{"compound": "Ag4PdNiSn2", "space_group": "Pm", "system": "ε_biax = +1% in the (001) plane", "method": "PBEsol", "volume per atom [Å^3/atom]": 16.8}
{"compound": "Au2AgIn2", "space_group": "P3m1", "method": "LDA", "formation energy from the elements [eV per atom]": 0.04}
{"compound": "AlGa", "space_group": "Pnma", "method": "PBEsol", "remark": "doubtful", "electronic DOS in a window of about ±0.2 eV centered on the Fermi energy [states/eV per atom]": 0.339}
{"compound": "HfTi3C2N2", "space_group": "Pmm2", "method": "PBE", "electronic DOS in a window of about ±0.2 eV centered on the Fermi energy [states/eV per atom]": 0.274}
{"compound": "BiTe2", "space_group": "C2/m", "method": "PBEsol+D3", "theoretical lowest direct band-gap energy E_dir [eV]": 0.262}
{"compound": "4H-Ge", "space_group": "P63/mmc", "system": "-4.5% biaxial strain in the (0001) plane, other dimensions held", "method": "PBE", "lowest optical-branch frequency at the BZ center (negative for an imaginary mode) [cm^-1]": 45.41}
{"compound": "FeCoB2", "space_group": "I-4m2", "system": "(001) in-plane biaxial strain of -2.25%, no out-of-plane cell relaxation", "method": "LDA", "net spin moment [Bohr magnetons per atom]": 0.35}
{"compound": "WTaS4", "space_group": "P-3m1", "method": "SCAN", "electronic DOS in a window of about ±0.4 eV centered on the Fermi energy [states/eV per atom]": 0.306}
{"compound": "Sr4GeBr4", "space_group": "P-43m", "method": "PBEsol", "volume per atom [Å^3/atom]": 39.7}
{"compound": "W2CrO9", "space_group": "Cmmm", "method": "PET-MAD-S 1.6 (machine-learned potential)", "isotropic shear modulus μ (Hill approximation) [GPa]": 111.7, "Young's modulus (Voigt–Reuss–Hill average) [GPa]": 274.9, "ν (Hill average)": 0.231, "longitudinal sound velocity vl (polycrystalline) [km/s]": 7.620, "transverse elastic wave velocity in the polycrystal [km/s]": 4.506, "Debye characteristic temperature from elastic data [K]": 614.0}
{"compound": "NiCuBC", "space_group": "Amm2", "method": "LDA", "volume per atom [Å^3/atom]": 8.1}
{"compound": "ε-titanium(II) hydride", "system": "(001) in-plane biaxial strain of +1.6%, no out-of-plane cell relaxation", "method": "vdW-DF2", "remark": "without LO-TO splitting", "highest optical phonon frequency at Γ [cm^-1]": 1302}
{"compound": "Ge8Se3Te5", "space_group": "Cm", "method": "HSE06@PBE", "theoretical Eg [eV]": 0.53}
{"compound": "GaAlNP", "space_group": "R3m", "system": "at 10 GPa", "method": "PET-MAD-S 1.6 (machine-learned potential)", "volume per atom [Å^3/atom]": 14.3}
{"compound": "Bi2IrMnO6", "space_group": "P4mm", "method": "PBE", "volume per atom [Å^3/atom]": 13.3}
{"compound": "body-centered cubic columbium", "system": "external pressure of 4 GPa", "method": "PBE", "electronic DOS in a window of about ±0.2 eV centered on the Fermi energy [states/eV per atom]": 1.508, "mean Fermi speed [10⁵ m/s]": 5.637}